Computed values

Formula	System	Functional	Remark	¹⁷⁷Hf principal hyperfine coupling constant (smallest in magnitude) [MHz]	¹⁷⁷Hf HFC principal value Aii (second largest in magnitude) [MHz]	¹⁷⁷Hf principal hyperfine coupling constant (largest in magnitude) [MHz]
baddeleyite-type HfO2	oxygen vacancy (V_O), charge -1, spin 1/2, on the O site with 4 Hf at a mean 2.20 Å, about C1 symmetry, nucleus: Hf with 6 O at 2.09 to 2.21 Å, 3.26 Å from the atom with the most spin	HSE	hardly checked against measurements for such a metal; the orbital term is left out, and may be large; the isotropic part lacks core polarization	-2.81	-24.0	-26.0